Simulation summary

PBE+D3(BJ) predicts that selenium (Se) [P3₁21, #152] (+1.5% isotropic strain within the (0001) plane) has a strain normal to the (0001) plane of -0.768 %.